{"formula": "gaseous SiF3(OPh)", "case": "name: trifluoro(phenoxy)silane", "xc": "ωB97M-V without VV10//ωB97X-D3(BJ)", "permanent electric dipole moment [D]": 2.18}
{"formula": "AlMe3 adsorbed on GaN(0001), with three F for every four top Ga atoms", "case": "0.95 intact molecules per nm²", "xc": "r²SCAN+rVV10", "remark": "not checked against measurements; the slab has an unscreened polarization field; at best metastable, as a reacted form is lower in r2SCAN+rVV10; a bond of the surface opens", "E(adsorbate/surface) − E(surface) − ½E(Al2Me6) [eV]": -2.95}
{"formula": "atomic O adsorbed on hydroxylated MgO(111), with 13.1 bridging OH per nm²", "case": "coverage 1.09 per nm²", "xc": "RPBE-D3//r²SCAN+rVV10", "remark": "not checked against measurements; at best metastable, as a reacted form is lower in r2SCAN+rVV10", "ΔE_ads (negative means binding) [eV]": -1.07, "adsorption energy with respect to 1/2 O2(g) [eV]": 1.82}
{"formula": "amorphous-phase As2Se3", "case": "reaction As-Se + H2O → As-OH + H-Se of one molecule with one As-Se bond, at one 2.4 Å bond selected for low transition-state and product energies, attacked As coordinated by 3 Se, leaving Se by 2 As, As–Se–As angle 86°", "xc": "r²SCAN on r²SCAN+rVV10 geometries", "remark": "not checked against measurements; a learned potential made the glass", "energy of the pre-reaction complex relative to the gas-phase molecule and the bare glass [eV]": 0.86}
{"formula": "InGaZnO4 quenched into the amorphous state at 3 K ps⁻¹", "case": "O atom (bonded to 3 In and 1 Zn; 3.33 Å from the defect) at an O vacancy (charge +2; the missing O was bonded to 2 In and 1 Zn; nearest metals In at 2.2 Å, Zn at 2.5 Å, Ga at 2.9 Å, In at 3.4 Å and Zn at 3.5 Å)", "xc": "HSE06 on r²SCAN geometries", "remark": "such values missed their lab check; a learned potential made the glass", "¹⁷O QCC (C_Q) [MHz]": -3.03}
{"formula": "hydroxylated bixbyite Y2O3(111), with 3.1 bridging OH per nm²", "case": "Cl atom (in ClMoO2; bonded to Mo) of the adsorbed product of the step O-H* + MoO2Cl2 → O-MoO2Cl* + HCl, coverage 0.52 per nm²", "xc": "r²SCAN ΔSCF on r²SCAN+rVV10 geometries", "remark": "not checked against measurements; the product may have lower forms", "initial-state component of the Cl 2p3/2 binding energy shift with respect to Cl bound to Mo in gaseous MoO2Cl2 [eV]": -1.03}
{"formula": "gas-phase reaction CH2CCHC(CH2)OH → CH2C(OH)CHCCH + H", "xc": "a collision-limit estimate on r²SCAN-D4//PBE0-D3(BJ) with Lindemann falloff", "remark": "not checked against measurements", "log₁₀ kub (s⁻¹), upper bound at T = 300 °C and p(N2) = 100 Pa": -13.3}
{"formula": "Ag/GaS monolayer with one upper-face S monovacancy (one Ag atom, no substrate)", "xc": "HSE06+rVV10 on r²SCAN+rVV10 geometries", "remark": "the same calculation in r2SCAN+rVV10 missed its lab check", "maximum binding energy over all sites, relative to the free atom (positive = bound) [eV]": 1.80, "saddle-point energy for permeation relative to the free atom [eV]": 0.39, "energy at the global minimum site vs. adatom on the pristine sheet [eV]": -1.41, "energy change from an adatom on the pristine sheet to the transition state for crossing the sheet [eV]": 0.78}
{"formula": "MoSi2", "sg": "I4/mmm", "case": "Au migration by the interstitial mechanism", "xc": "PBEsol on r²SCAN geometries", "remark": "not checked against measurements", "migration barrier within the (001) plane [eV]": 1.44, "upper bound on the migration barrier for three-dimensional diffusion [eV]": 3.55}
{"formula": "clean (001)-oriented C54 TiSi2 surface", "case": "N atom (in C8H24N4Ta; bonded to 2 C and Ta; N-C 1.44 to 1.45 Å, N-Ta 2.03 Å) of reacted Ta(NMe2)5 (split into C8H24N4Ta (on Si and Ti) and C2H6N (on Ti)), areal coverage of 0.64 per square nanometer", "xc": "RPBE ΔSCF on r²SCAN+rVV10 geometries", "remark": "its lab check passed, but had no case like this; the thin slab distorts; the surface is metastable, as it has a lower form; other products may be lower", "N 1s core-level binding energy (CLBE, Fermi-level reference, aligned to one measured peak) [eV]": 398.07}
{"formula": "gas-phase reaction SbH2(iBu) → SbH + isobutane", "xc": "CCSD(T)//PBE0-D3(BJ)", "remark": "not checked against measurements", "298 K reaction enthalpy [kJ mol⁻¹]": 62.8}
{"formula": "the reaction Rh(Me-amd)* + O* → Rh(CH3NC(CH3)NCH2)* + OH* on Rh(111)", "case": "Me-amd: N,N'-dimethylacetamidinate", "xc": "harmonic transition-state theory on rev-vdW-DF2", "remark": "this method missed its lab check on barriers", "log10(kf/s⁻¹) at 200 °C, per site at unit coverages": 2.5, "log10(kf/s⁻¹) at 300 °C, per site at unit coverages": 4.1, "log10(kf/s⁻¹) at 400 °C, per site at unit coverages": 5.3, "log₁₀(k_−1/s⁻¹), reverse step, per site with θ = 1 for each reacting adsorbate, T = 300 °C": 3.3}
{"formula": "C interstitial solute at the 70° (10 -6 -4 1)/(8 -6 -2 -9) asymmetric GB in hcp-Ru", "case": "MLFF-screened site, rank 49 out of 94 counting from the most stable, areal solute concentration 0.99 atoms/nm²", "xc": "LAK + Landauer transport", "remark": "the same calculation in r2SCAN missed its lab check on pure metals' clean boundaries", "excess specific resistance relative to the clean boundary [fΩ m²]": 0.043, "area-normalized resistance [fΩ m²]": 0.808, "average probability that an electron coming from the (10 -6 -4 1) grain is reflected [%]": 53.3, "average probability that an electron coming from the (8 -6 -2 -9) grain is reflected [%]": 58.9, "conductance per area from the Landauer formula [×10¹⁵ S/m²]": 0.6940}
{"formula": "gas-phase dissociation SnH2Me → SnH2 + CH3", "xc": "PBE0-D3(BJ)//ωB97X-D3(BJ)", "remark": "not checked against measurements", "D_0 [eV]": 1.76}
{"formula": "clean tungsten (110) surface", "case": "reaction Mo(CO)6 → Mo(CO)5* + CO* at a full inhibitor layer of 1-hexyne (bound by BuCCH → C6H9* + ½ H2; 5.4 per nm²), A = 1.48 nm² per cell", "xc": "rev-vdW-DF2//r²SCAN+rVV10", "remark": "not checked against measurements; from a constrained structure, not a true saddle", "ΔE‡ relative to the separated reactants [eV]": 4.48, "ΔE‡ (from the adsorbed state) [eV]": 4.81, "ETS(inhibited) − ETS(uninhibited), each at its best site [eV]": 9.32}
{"formula": "chlorinated (-111)-oriented slab of monoclinic HfO2 with 9.2 × 10¹⁴ chlorine atoms per cm²", "case": "reaction Hf* + Cl* + HBr(g) → HfBr* + HCl(g) at a top Hf atom (originally bonded to 4 O and 3 Cl), surface area of 1.31 nm² per cell", "xc": "RPBE//r²SCAN+rVV10", "remark": "not checked against measurements; includes the strain of a crowded layer; may include a rearrangement of the surface", "ΔE_uptake of the ligand [eV]": -1.79}